DFT results

1. RbCdF3 [Pm-3m]: r²SCAN+rVV10 total magnetic moment per atom 0.00 Bohr magnetons per atom
2. Sr3P2 [P-3m1]: r2SCAN ΔEf -1.25 eV atom⁻¹ [expt.: Sr3P2 (phase not stated): formation enthalpy = -152 kcal/mol (298 K)]
3. Sr(SCN)2 [C2/c]: r2SCAN r2SCAN high-frequency relative permittivity 3.24
4. Zr3TcH8 [Pm-3m]: anisotropic Eliashberg theory in PBEsol anisotropic Eliashberg Tc 0.6 K
5. Cs2GeCl6 [Fm-3m]: the Bethe-Salpeter equation (on r²SCAN's bands) lowest singlet exciton binding energy from the Bethe–Salpeter equation 1.380 eV, energy of the first bright exciton relative to the lowest singlet exciton 569 meV, total oscillator strength density of the lowest-lying bright exciton 0.59 per nm³, exciton singlet–triplet splitting 237.7 meV
6. Hf3CN2 [P-3m1]: r2SCAN average volume per atom 11.9 A^3/atom
7. CeRu2Ga2B [P4/mmm]: r2SCAN (remark: the magnetic order is undecided) total magnetic moment per atom 0.00 Bohr magnetons per atom
8. h-ZrRuP [P-62m]: r2SCAN spectral bandwidth of optical hyperbolicity 0.00 eV, C* value in CIELAB colour space 2, CIE 1976 lightness (L*) 78, CIELAB a* -1, b* 2, minimum principal-axis plasma energy ħω_p,min 2.01 eV
9. KGaSbH [Pmn21], temperature: 300, bands: hse06, carriers: electrons, doping: 19: AMSET (r²SCAN's bands fitted to HSE06's, with spin-orbit coupling) electron mobility at 300 K (AMSET) 145 cm2/V·s, AMSET electron mobility along the second-best axis at 300 K 38 cm2/V·s, relative contribution of polar optical phonons to electron scattering in the pure crystal at 300 K 87 %, Fröhlich scattering rate for electrons in the pristine material at 300 K 39.8 per ps, electron mobility at n = 10¹⁹ cm⁻³ and 300 K (AMSET) 135 cm2/V·s, σ (AMSET, ne = 10¹⁹ cm⁻³, T = 300 K) 216 S/cm
10. LiIr2Si [Fm-3m]: r2SCAN average volume per atom 12.0 A^3/atom
11. LiNO3 [R-3c]: r2SCAN r2SCAN high-frequency relative permittivity 2.60
12. ZnCl2 [I-42d]: r²SCAN+D4 main component Vzz of the chlorine EFG tensor -12.19 10²¹ V/m², chlorine quadrupole asymmetry parameter 0.84, NQR frequency ν(³⁵Cl) 13.37 MHz, CQ(³⁵Cl) 24.08 MHz
13. Na8Ga26N25 [P3m1]: r2SCAN ΔEf -0.51 eV atom⁻¹
14. HfTiH3 [R3m]: r2SCAN ΔEf -0.47 eV atom⁻¹
15. ZnSnSb2 [I-42d]: HSE06 ΔEf -0.12 eV atom⁻¹
16. CsRuHgAs [Pmmn]: r2SCAN crystal density 7.06 g cm⁻³, E_hull (compound itself excluded from the hull) 18 meV atom⁻¹, atomization energy per atom 2.98 eV atom⁻¹, Fermi-level density of states 0.66 per eV per atom